Simulation summary

Q: What does MACE-MPA-0 (machine-learned potential) give for tetragonal Ba₂SnGeO₆ [P4/mmm]?
A: The elastic stiffness constant C44 is 98.55 GPa, the polycrystalline Poisson's ratio ν (Hill average) is 0.232, the speed of sound (longitudinal, polycrystalline) is 6.098 km s⁻¹, the v_t (polycrystal) is 3.603 km s⁻¹ and the Debye temperature derived from elastic moduli is 497.4 K.

Q: What does PET-OMat-S (machine-learned potential) give for trigonal Pt₂ZnPb₂ [P3̄m1]?
A: The elastic stiffness constant C44 is 10.14 GPa, the polycrystalline Poisson's ratio ν (Hill average) is 0.365, the speed of sound (longitudinal, polycrystalline) is 2.369 km s⁻¹, the v_t (polycrystal) is 1.093 km s⁻¹ and the Debye temperature derived from elastic moduli is 129.2 K.

Task: estimate the MACE-MPA-0 (machine-learned potential) result for tetragonal YSc₂AlC [P4/mmm].
Answer: elastic stiffness constant C44 72.47 GPa, polycrystalline Poisson's ratio ν (Hill average) 0.179, speed of sound (longitudinal, polycrystalline) 7.215 km s⁻¹, v_t (polycrystal) 4.510 km s⁻¹ and Debye temperature derived from elastic moduli 547.5 K

Q: What does PET-OMat-S (machine-learned potential) give for Co2PtPdSi2 [P-4m2]?
A: The elastic stiffness constant C44 is 41.16 GPa, the polycrystalline Poisson's ratio ν (Hill average) is 0.348, the speed of sound (longitudinal, polycrystalline) is 5.223 km s⁻¹, the v_t (polycrystal) is 2.519 km s⁻¹ and the Debye temperature derived from elastic moduli is 350.2 K.